[r²SCAN with semicore states] amorphous InGaZnO4 of low density (4.75 g/cm³), O atom (bonded to 1 In, 1 Ga and 1 Zn at 1.85 to 2.11 Å), defect-free, quenched sample 4 (remark: such values missed their lab check; a learned potential made the glass): C_Q(¹⁷O) = 3.06 MHz